- Nb6Zn7 in R-3m: r2SCAN spectral bandwidth of optical hyperbolicity 0.00 eV, chroma 5, lightness in CIE L*a*b* colour space 80.1, a* value 0.00, color coordinate b* 5, smallest principal plasma frequency ħω_p 2.18 eV